Simulation summary

Compound  Space group  Theory  Remark  Cell volume per atom [Å3/atom]
Tl₂CuNiCl₆  P-3m1  DFT-PBEsol  doubtful  22.2